CoNi2Sn6 (P-3m1)
functional: TPSS
near-Fermi-level density of states (DOS, window half-width ≈ 0.2 eV): 0.448 states/eV per atom

HfNbCN (P-6m2)
functional: DFT-LDA
average volume per atom: 13.1 Å³/atom

LiCl (F-43m)
functional: PET-OMAD-S (machine-learned potential)
remark: doubtful: it includes the strain energy of another functional's geometry
formation enthalpy: -1.85 eV/atom
experiment: LiCl (Fm-3m): formation enthalpy = -408.6 kJ/mol (298 K)

SnSiO4 (I-4m2)
functional: HSE
calculated minimum direct band gap: 4.626 eV

β-trisilicon tetranitride (P63/m), +2.25% shear strain between [11-20] and [1-100]
functional: HSE06@PBE
calculated bandgap energy: 5.71 eV
experiment: unstrained Si3N4 (amorphous): band gap = 5.0 eV (approximate value)

Bi2Sb2S3Se3 (R3m), +1.5% uniaxial strain along [1-100]
functional: PBE+D3(BJ)
average volume per atom: 26.0 Å³/atom

PdNiSi2 (Pmn21)
functional: GGA-PBE
average volume per atom: 13.8 Å³/atom

Ru3Co5 (Pmm2), -1.5% biaxial strain in the (010) plane
functional: DFT-LDA
average volume per atom: 10.8 Å³/atom